Simulation summary

Compound & Space group & System & Functional & Remark & Result \\
\hline
Cs$_6$OCl$_4$ & #167 & uniaxial strain ∥ [11$\bar{2}$0]: +1.6%, transverse dimensions constant & PET-OMAD-S (machine-learned potential) & - & E(ε) − E(0) 0.593 meV/atom; axial stress under uniaxial loading (tensile positive) 0.310 GPa \\
tetragonal calcium titanate & - & under biaxial strain of +2.4% in the (001) plane, other dimensions fixed & SevenNet-l3i5 (machine-learned potential) & - & E(ε) − E(0) 14.33 meV/atom; average in-plane stress (σ$_{xx}$ + σ$_{yy}$)/2 (tensile > 0) 7.971 GPa \\
cubic lithium bismuthide & - & biaxially strained by -1.2% in the (001) plane & PBE+D3(BJ) & - & E(ε) − E(0) 0.818 meV/atom; average in-plane stress (σ$_{xx}$ + σ$_{yy}$)/2 (tensile > 0) -0.511 GPa \\
AlIn$_3$Cu$_4$O$_8$ & #12 & under biaxial strain of +1.5% in the (001) plane, other dimensions fixed & SevenNet-l3i5 (machine-learned potential) & - & E(ε) − E(0) 6.375 meV/atom; average in-plane stress (σ$_{xx}$ + σ$_{yy}$)/2 (tensile > 0) 4.959 GPa \\
calcium fluoride & #225 & uniaxial strain ∥ [001]: +1%, transverse dimensions constant & GGA-PBE & - & E(ε) − E(0) 0.354 meV/atom; axial stress under uniaxial loading (tensile positive) 1.507 GPa \\
Al$_2$GaIn$_2$P$_5$ & #8 & biaxially strained by +1.5% in the (100) plane & MACE-MPA-0 (machine-learned potential) & - & E(ε) − E(0) 4.811 meV/atom; average in-plane stress (σ$_{xx}$ + σ$_{yy}$)/2 (tensile > 0) 2.204 GPa \\
CoFe$_7$ & #229 & biaxially strained by -2% in the (001) plane & EAM (force field) & - & E(ε) − E(0) 5.349 meV/atom; average in-plane stress (σ$_{xx}$ + σ$_{yy}$)/2 (tensile > 0) -3.595 GPa \\
Ti$_2$ZrSr$_3$O$_9$ & #123 & biaxially strained by +0.8% in the (001) plane & MACE-MPA-0 (machine-learned potential) & - & E(ε) − E(0) 1.783 meV/atom; average in-plane stress (σ$_{xx}$ + σ$_{yy}$)/2 (tensile > 0) 2.671 GPa \\
delafossite CoPdO$_2$ & #166 & uniaxial [11$\bar{2}$0] strain of -0.5% & PET-OMat-S (machine-learned potential) & - & E(ε) − E(0) 0.218 meV/atom; axial stress under uniaxial loading (tensile positive) -1.240 GPa \\
Zr$_2$HfGeO$_8$ & #82 & biaxially strained by +0.5% in the (001) plane & MACE-MPA-0 (machine-learned potential) & - & E(ε) − E(0) 0.788 meV/atom; average in-plane stress (σ$_{xx}$ + σ$_{yy}$)/2 (tensile > 0) 2.234 GPa \\
ordered Sn$_{0.25}$Ge$_{0.375}$Si$_{0.375}$ & #8 & uniaxial [100] strain of +1% & GFN1-xTB (tight binding) & - & E(ε) − E(0) 0.833 meV/atom; axial stress under uniaxial loading (tensile positive) 0.973 GPa \\
VTaP$_2$ & #5 & under biaxial strain of +1% in the (001) plane, other dimensions fixed & r²SCAN & - & E(ε) − E(0) 4.158 meV/atom; average in-plane stress (σ$_{xx}$ + σ$_{yy}$)/2 (tensile > 0) 4.593 GPa \\
ordered Sc$_{0.8}$In$_{0.2}$N & #139 & biaxially strained by +1.5% in the (001) plane & SevenNet-l3i5+D3(BJ) (machine-learned potential) & - & E(ε) − E(0) 6.405 meV/atom; average in-plane stress (σ$_{xx}$ + σ$_{yy}$)/2 (tensile > 0) 5.695 GPa \\
MoW$_3$S$_3$Se$_5$ & #8 & biaxially strained by -1.6% in the (100) plane & PET-OMAD-S+D3(BJ) (machine-learned potential) & - & E(ε) − E(0) 8.185 meV/atom; average in-plane stress (σ$_{xx}$ + σ$_{yy}$)/2 (tensile > 0) -4.651 GPa \\
In2GaN3 & Cm & +2.4% uniaxial strain along [001] & GGA-PBE & - & E(ε) − E(0) 4.116 meV/atom; axial stress under uniaxial loading (tensile positive) 3.813 GPa \\
MgSnO$_2$ & - & 2D form, uniaxial strain ε$_{xx}$ = -3%, x ∥ shortest lattice vector & r²SCAN & - & E(ε) − E(0) 3.924 meV/atom; σ$_{2D}$ (uniaxial, tensile positive) -0.972 N/m \\
TaTiSiGe & #25 & uniaxial [010] strain of -2% & PET-OMat-S (machine-learned potential) & - & E(ε) − E(0) 1.613 meV/atom; axial stress under uniaxial loading (tensile positive) -1.657 GPa \\
InSe & - & sheet, +0.5% biaxial strain in its plane & AM05 & - & E(ε) − E(0) 0.352 meV/atom; mean normal membrane stress (tension positive) 0.306 N/m \\
ZrCl4 & P2/c & -1.5% uniaxial strain along [010] & MACE-MPA-0+D3(BJ) (machine-learned potential) & - & E(ε) − E(0) 0.371 meV/atom; axial stress under uniaxial loading (tensile positive) -0.284 GPa \\
AlIn$_7$P$_7$As & #6 & biaxially strained by +1% in the (001) plane & MACE-MPA-0 (machine-learned potential) & - & E(ε) − E(0) 2.206 meV/atom; average in-plane stress (σ$_{xx}$ + σ$_{yy}$)/2 (tensile > 0) 1.335 GPa \\
GaIn$_2$Se$_2$S & #8 & biaxially strained by +0.8% in the (100) plane & PBE+D3(BJ) & - & E(ε) − E(0) 0.414 meV/atom; average in-plane stress (σ$_{xx}$ + σ$_{yy}$)/2 (tensile > 0) 0.451 GPa \\
MoTi$_3$N$_2$ & #44 & biaxially strained by -3% in the (100) plane & r²SCAN & doubtful & E(ε) − E(0) 15.32 meV/atom \\
ordered AlSe$_{0.5}$S$_{0.5}$ & #31 & uniaxial [100] strain of +1.6% & GGA-PBE & - & E(ε) − E(0) 1.520 meV/atom; axial stress under uniaxial loading (tensile positive) 1.216 GPa \\
aluminum arsenide & - & uniaxial [111] strain of -3% & GFN1-xTB (tight binding) & - & E(ε) − E(0) 5.817 meV/atom; axial stress under uniaxial loading (tensile positive) -2.822 GPa \\
2H-lead iodide & - & under biaxial strain of -2.25% in the (0001) plane, other dimensions fixed & PBE+D3(BJ) & - & E(ε) − E(0) 5.004 meV/atom; average in-plane stress (σ$_{xx}$ + σ$_{yy}$)/2 (tensile > 0) -0.886 GPa \\
zinc-blende aluminum phosphide & #216 & uniaxial [110] strain of +2.4% & PET-OMat-S+D3(BJ) (machine-learned potential) & - & E(ε) − E(0) 4.220 meV/atom; axial stress under uniaxial loading (tensile positive) 2.793 GPa \\
NiRuSi$_2$ & #4 & uniaxial [010] strain of +2% & MACE-MPA-0 (machine-learned potential) & - & E(ε) − E(0) 2.932 meV/atom; axial stress under uniaxial loading (tensile positive) 3.770 GPa \\
AuPb4 & Ccce & +5.4% shear strain between [100] and [001] & GGA-PBEsol & doubtful & E(ε) − E(0) 3.397 meV/atom \\
GaCuSeTe & #24 & biaxially strained by +3% in the (001) plane & revPBE & - & E(ε) − E(0) 9.050 meV/atom; average in-plane stress (σ$_{xx}$ + σ$_{yy}$)/2 (tensile > 0) 1.812 GPa \\
MoW$_2$Nb & #6 & uniaxial [100] strain of -0.75% & PET-MAD-S 1.6 (machine-learned potential) & - & E(ε) − E(0) 0.714 meV/atom; axial stress under uniaxial loading (tensile positive) -1.889 GPa \\
alpha-nickel(II) sulfide & #194 & under biaxial strain of +2.4% in the (11$\bar{2}$0) plane, other dimensions fixed & PET-OMat-S (machine-learned potential) & - & E(ε) − E(0) 12.84 meV/atom; average in-plane stress (σ$_{xx}$ + σ$_{yy}$)/2 (tensile > 0) 6.064 GPa \\
Ni$_3$Pt & #65 & +3% shear, axes [010] and [100] & MEAM (force field) & - & E(ε) − E(0) 3.296 meV/atom; shear stress τ 2.900 GPa \\